DFT results

Q: What does r²SCAN+rVV10 give for one CO molecule on free-standing pristine hexagonal bilayer SiO2 (at the transition state for passing through)?
A: The widening of the opening (mean in-plane move of the nearest O atoms away from the guest) is 0.06 Å and the widening of the opening (mean in-plane move of the nearest Si atoms away from the guest) is 0.03 Å.